Computed values

According to r2SCAN+U, CsNiO2 in #122 has a max. atomic moment of 1.79 μ_B, a saturation magnetisation μ_0M_s of 0.00 T and an energy change from FM to the most stable non-FM ordering of -279 meV per magnetic atom.